homogeneous gas reaction in which RhCl(PF3) oxidatively adds HF to afford RhHClF(PF3) by ωB97M-V//ωB97X-D3(BJ) => Eckart tunneling coefficient of the highest-lying TS along the singlet reaction path at 100 °C 2.3, Eckart tunneling coefficient of the highest-lying TS along the singlet reaction path at 200 °C 1.6, Eckart tunneling coefficient of the highest-lying TS along the singlet reaction path at 300 °C 1.4, Eckart tunneling coefficient of the highest-lying TS along the singlet reaction path at 400 °C 1.3
gas-phase ligand exchange Ti(N(CH3)2)3Cp + AlCl3 → Ti(N(CH3)2)3Cl + AlCpCl2 by ωB97M-V//ωB97X-D3(BJ) => κ_Eckart (highest TS, 100 °C) 1, κ_Eckart (highest TS, 200 °C) 1, κ_Eckart (highest TS, 300 °C) 1, κ_Eckart (highest TS, 400 °C) 1
gas-phase addition of SiH2Cl2 to copper mono(acetylacetonate) producing CuH(SiHCl2)(acac), acac: acetylacetonate by ωB97M-V//ωB97X-D3(BJ) => Eckart tunneling correction factor at 100 °C for the highest transition state on the triplet path 1, Eckart tunneling correction factor at 200 °C for the highest transition state on the triplet path 1, Eckart tunneling correction factor at 300 °C for the highest transition state on the triplet path 1, Eckart tunneling correction factor at 400 °C for the highest transition state on the triplet path 1
reaction ReF6(g) + Si2Cl6(g) → Re(SiCl3)F5(g) + SiCl3F(g) by ωB97M-V//ωB97X-D3(BJ) => κ_Eckart (highest TS, 100 °C) 1.1, κ_Eckart (highest TS, 200 °C) 1, κ_Eckart (highest TS, 300 °C) 1, κ_Eckart (highest TS, 400 °C) 1
gas-phase addition MoO2(acac)2 + BCl3 → MoO(BCl2O)(acac)2Cl, acac: acetylacetonate by ωB97M-V//ωB97X-D3(BJ) => κ_Eckart (highest TS, 100 °C) 1, κ_Eckart (highest TS, 200 °C) 1, κ_Eckart (highest TS, 300 °C) 1, κ_Eckart (highest TS, 400 °C) 1
gas-phase reaction Hf(CH3O)I3 + CH3OH → Hf(CH3O)2I2 + HI by ωB97M-V//ωB97X-D3(BJ) => κ_Eckart (highest TS, 100 °C) 1.1, κ_Eckart (highest TS, 200 °C) 1, κ_Eckart (highest TS, 300 °C) 1, κ_Eckart (highest TS, 400 °C) 1
ligand swap between Si(CH3)3(N(CH3)2) and GeH4 in the gas phase, forming SiH(CH3)3 + GeH3N(CH3)2 by ωB97M-V//ωB97X-D3(BJ) => κ_Eckart (highest TS, 100 °C) 1, κ_Eckart (highest TS, 200 °C) 1, κ_Eckart (highest TS, 300 °C) 1, κ_Eckart (highest TS, 400 °C) 1
O + Ti(CH3)Cl3 → OH + Ti(CH2)Cl3 (abstraction, gas phase) by ωB97M-V//ωB97X-D3(BJ) => κ_Eckart (highest TS, 100 °C) 6.2, κ_Eckart (highest TS, 200 °C) 3.1, κ_Eckart (highest TS, 300 °C) 2.2, κ_Eckart (highest TS, 400 °C) 1.8